Computed values

## CF3 adsorbed on fluorinated α-Al2O3(0001), with 15.3 bridging F per nm², coverage 0.73 per nm², intact
rev-vdW-DF2//r2SCAN+rVV10 results
remark: not checked against measurements
adsorption energy (negative if bound): -0.14 eV

## *CH₂C(C)O + *O → *CHC(C)O + *OH on Rh(211)
harmonic transition-state theory on rev-vdW-DF2 results
remark: this method missed its lab check on barriers
log10 of the forward rate constant in s⁻¹ (200 °C, per site at unit coverages): -4.2
log10 of the forward rate constant in s⁻¹ (300 °C, per site at unit coverages): -1.2
log10 of the forward rate constant in s⁻¹ (400 °C, per site at unit coverages): 0.9
log10 of the backward rate constant in s⁻¹ (300 °C, per site at unit coverages): -2.2

## pristine RuAl (110) facet, O atom (bonded to C, and to Ru of the surface; one of 4 alike) of intact adsorbed Cr(CO)6, adsorbate coverage of 1.00 per nm²
PBEsol ΔSCF on r2SCAN+rVV10 geometries results
remark: its lab check passed, but had no case like this; at best metastable, as a reacted form is lower
core-level O 1s binding energy (from the Fermi level, calibrated to one measured line): 531.04 eV

## SiO₂(101) (α-cristobalite, 4.9 single SiOH/nm²), reaction OH* + BuSH → SBu* + H2O (BuSH = butanethiol), surface cell area 1.63 nm², p = 10 Pa
transition-state theory on optB88-vdW//r2SCAN+rVV10 results
remark: r2SCAN+rVV10 missed its lab check on sticking probabilities
Arrhenius activation energy of the reaction from the adsorbed state (250 °C): 1.50 eV
log10 of the rate constant of the reaction from the adsorbed state in s⁻¹ (250 °C): -2.7
log10 of the reverse rate constant in s⁻¹ (250 °C): 9.7
log10 of the reaction probability per collision (250 °C): -13.3

## SiBrI₂* → SiBrI* + I* on the Si-terminated tetragonal WSi₂(112) surface
RPBE//rev-vdW-DF2 results
activation barrier from the adsorbed reactant: 0.03 eV

## the gas-phase dissociative electron attachment e⁻ + MoO(OH) → Mo(OH) + O⁻
ωB97M-V//ωB97X-D3(BJ) results
remark: not checked against measurements; unsure, as CCSD(T) disagrees
thermochemical threshold energy at 0 K: 5.03 eV

## bare monoclinic HfO2(-111), surface O atom (bonded to 2 Hf, and to C of the adsorbate; level with the adsorbate-free surface's top heavy atom) beside intact adsorbed acetic acid, coverage 0.76 per nm²
r2SCAN ΔSCF on r2SCAN+rVV10 geometries results
remark: its lab check passed, but had no case like this; at best metastable, as a reacted form is lower
core-level O 1s binding energy (from the vacuum level of the adsorbate-free surface, calibrated to one measured line): 536.60 eV
core-level O 1s binding-energy shift (relative to the substrate's own line): 1.12 eV
initial-state part of the O 1s shift (relative to the substrate's own line): 0.33 eV
final-state (screening) part of the O 1s shift (relative to the substrate's own line): 0.79 eV

## bare AlN(10-10), band of the antisymmetric C-H stretch of CH3 bonded to Si (the higher in wavenumber of 2 such; 2 modes per cell) at the reacting site after the step SiMe3(NMe2) → SiMe3* + NMe2*, 0.9 nm² cell
rev-vdW-DF2 results
remark: not checked against measurements; the product may have lower forms
infrared intensity (per cell, field normal to the surface): 0.1 km/mol

## amorphous InGaZnO4 (cooled at 3 K/ps), O atom (bonded to 2 In and 1 Zn at 1.89 to 2.06 Å) (the higher in coupling of 2 such), defect-free, quenched sample 3
HSE06 on r2SCAN geometries results
remark: such values missed their lab check; a learned potential made the glass
quadrupole coupling C_Q of ¹⁷O: 5.84 MHz

## Ca-doped tetragonal (P42/nmc) ZrO₂ with Ca on 3.12% of cation sites and compensating vacancies on 1.56% of O sites, lattice-matched to the polar phase's (111) plane under +1% biaxial strain, own minimum-energy orientation, cation disorder from a single Zr₃₁CaO₆₃ SQS
r2SCAN+rVV10 results
density: 5.904 g/cm³
effective polar phonon frequency: 198 cm-1

## Hf₃Cu₄Ge₂ (No. 189), crystal structure from r2SCAN
PBEsol + Boltzmann transport with a constant mean free path results
remark: not checked against measurements
transverse orbital magnetoresistance Δρ/ρ (averaged over three axes, with field times mean free path at 100 T nm): 2.2 %
transverse orbital magnetoresistance Δρ/ρ (averaged over three axes, with field times mean free path at 1000 T nm): 64 %
longitudinal orbital magnetoresistance Δρ/ρ (averaged over three axes, with field times mean free path at 100 T nm): 0.79 %
longitudinal orbital magnetoresistance Δρ/ρ (averaged over three axes, with field times mean free path at 1000 T nm): 11 %

## bare (0001) face of ruthenium, reaction MoO2Cl2 → MoO2Cl2* (between the inhibitors) at a full inhibitor layer of butanethiol (bound by BuSH → C4H9S* + ½ H2; 5.7 per nm²), less one molecule per cell,, 1.57 nm² of surface per supercell
r2SCAN+rVV10 results
remark: not checked against measurements
reaction energy (from the separated reactants to the adsorbed products): -3.02 eV

## the gas-phase dissociative ionization e⁻ + Zn(OH)(iPr-amd) → Zn(iPr-amd)⁺ + OH + 2 e⁻, iPr-amd: N,N'-diisopropylacetamidinato
PBE0-D3(BJ)//ωB97X-D3(BJ) results
remark: not checked against measurements
thermochemical threshold energy at 0 K: 10.50 eV

## non-crystalline Zr₂Al₂O₇, reaction Al-O + H2O → Al-OH + H-O of one molecule with one Al-O bond, attack on Al in one AlO5 unit, breaking a representative 2.08 Å bond to O with 2 Al and 2 Zr neighbors at 91°, 94° and 109° to that bond
rev-vdW-DF2 on r2SCAN+rVV10 geometries results
remark: not checked against measurements; a learned potential made the glass; other bonds change too; the search is unsure in glasses with a metal
energy of the molecule beside the bond before it reacts (relative to the free gas and the empty glass): 1.09 eV

## *CH₂CC(O)CCHCHC + *O → *CHCC(O)CCHCHC + *OH on Ir(111)
RPBE//rev-vdW-DF2 results
remark: close to its periodic image, so may depend on the cell's size; a much lower path may exist
activation barrier from the separately adsorbed reactants: 1.32 eV

## Al substituting for Sc at the Σ5 (310)[001] symmetric tilt grain boundary in L12 Al3Sc, substituting for Sc 3.7 Å from the boundary plane, one antisite atom per 1.06 nm²
r2SCAN results
remark: not checked against measurements
segregation energy from a substitutional site in bulk Al3Sc (negative if bound): -0.32 eV

## Pt–O bond scission of PtO* to Pt* + O* over Pt(111)
harmonic transition-state theory on rev-vdW-DF2 results
remark: this method missed its lab check on barriers; the barrier may be far too high, as the path may not begin at the reactant's lowest pose
log10 of the forward rate constant in s⁻¹ (200 °C): 3.6
log10 of the forward rate constant in s⁻¹ (300 °C): 5.1
log10 of the forward rate constant in s⁻¹ (400 °C): 6.2
log10 of the backward rate constant in s⁻¹ (300 °C, per site at unit coverages): 6.2

## the gas-phase dissociative ionization e⁻ + Mo(MeCp)(NO) → Mo(NO) + MeCp⁺ + 2 e⁻
B2GP-PLYP-D3(BJ)//ωB97X-D3(BJ) results
remark: not checked against measurements; a ground state's spin is unsure; spin-contaminated
thermochemical threshold energy at 0 K: 11.68 eV

## CH₃C(CH₂)O adsorbed on the Cu (111) facet
rev-vdW-DF2 results
remark: this method missed its lab check
formation energy (against CH4(g), H2O(g) and H2(g)): 2.91 eV

## CoSi2, open step along [11-2] on the (111) surface, fluorite structure, unreconstructed, terrace ending in a whole Si-Co-Si layer, one layer high, from the vicinal (132) surface with terraces 7.5 Å wide, lowest-energy edge termination in PBEsol at midway chemical potentials, whose least coordinated atom is Si with 5 neighbours, with 1 more Si atom per period than the crystal and its terraces would have, mean over the Co atoms with 7 neighbours within 2.76 Å
PBEsol results
outward displacement from the bulk site (normal to the vicinal surface): 0.04 Å
mean change in its bond lengths from the bulk: -0.3 %
centre of its occupied d states (relative to the Fermi level): -2.21 eV

## gas-phase electron-impact dissociative ionization e + NbOCl → NbO⁺ + Cl + 2e
ωB97M-V//ωB97X-D3(BJ) results
remark: not checked against measurements
thermochemical threshold energy at 0 K: 11.54 eV

## bare (010) surface of NiSi (space group Pnma, b < a and b < c), surface Si atom (bonded to 4 Ni and Si, and to N of the adsorbate; level with the adsorbate-free surface's top heavy atom) beside reacted trisilylamine (split into H7NSi3 (on Ni and Si), H (on Si) and H (on Ni)), adsorbate coverage of 0.89 per nm²
r2SCAN on r2SCAN+rVV10 geometries results
remark: the thin slab distorts; the surface is metastable, as it has a lower form; other products may be lower
Bader charge of Si (ground state): 0.95 e
Bader charge of Si (with the core hole, counting its charge): 0.15 e

## diamond cubic Si (Fd-3m), N on Si's site next to interstitial O, charge 0, spin 1/2, about C1 symmetry, nucleus: Si with 4 Si at 2.35 to 2.36 Å, 3.74 Å from the atom with the most spin
DD-PBE0 on HSE06 geometries results
net spin on the atom (in its Voronoi cell): 0.037 electrons

## substitutional rhodium on an tungsten site in a-Ni₅₅W₄₅, unweighted average over sites
PBEsol on r2SCAN geometries results
remark: not checked against measurements; a learned potential made the glass; only 1 site gave a value; sites were chosen for an easy hop of the host's atom
binding energy to a neighbouring W vacancy (positive if they attract): 0.06 eV
barrier to hop into a neighbouring W vacancy: 0.61 eV

## splitting of a free MoO₂I molecule into neutral MoOI and O fragments
ωB97M-V//ωB97X-D3(BJ) results
remark: not checked against measurements
bond dissociation energy at 0 K: 6.03 eV

## t-BaTiO₃(001) (space group P4mm) between Ni-terminated NiAl(001) electrodes in short circuit, single-domain BaO-terminated slab, 17 cation layers thick, CsCl-type NiAl constrained to the slab's in-plane lattice, abrupt contacts
RPBE on r2SCAN+rVV10 geometries results
remark: not checked against measurements
out-of-plane electric field in the film (negative if it opposes the polarization): -0.6 MV/cm

## 4H-silicon carbide, lithium at the silicon position, site 2a, first coordination shell 4 × C, average site–C distance 1.88 Å
HSE06 results
remark: a charge may not be stable
emission width at 300 K (electron capture at charge -1): 0.38 eV

## gas-phase reaction Zr(NMe2)4(OMe2) → Zr(NMe2)4 + Me2O
ωB97M-V//PBE0-D3(BJ) results
remark: not checked against measurements
bond dissociation enthalpy at 298 K: 47.6 kJ/mol
Gibbs energy of reaction at 298 K and 1 bar: -5 kJ/mol
Gibbs energy of reaction at 500 K and 1 bar: -41 kJ/mol
Gibbs energy of reaction at 700 K and 1 bar: -75 kJ/mol

## the gas-phase dissociative electron attachment e⁻ + GeFI → GeI⁻ + F
ωB97M-V//ωB97X-D3(BJ) results
remark: not checked against measurements
thermochemical threshold energy at 0 K: 3.81 eV

## gaseous IrI4, name: iridium tetraiodide
r2SCAN-D4//ωB97X-D3(BJ) results
remark: not checked against measurements; a ground state's spin is unsure; probably a little low, as the bonds to iodine come out too short
anion vertical detachment energy: 3.75 eV

## niobium disilicide (No. 180), niobium self-interstitial
RPBE + defect scattering theory results
remark: not checked against measurements; less reliable, as a host atom has left its site
residual resistivity in the dilute limit (averaged over directions): 76.2 μΩ cm per at.%

## InMe3 adsorbed on bare rutile SnO2(110), coverage 0.78 per nm², reacted: split into InC2H6 (on O) and CH3 (on O), 1 In-C bond opened
r2SCAN+rVV10 results
remark: not checked against measurements; electrons probably enter the slab's conduction band, so it's sensitive to the cell and method; depends on the slab's thickness
reactive adsorption energy from the gas (negative if exothermic): -3.22 eV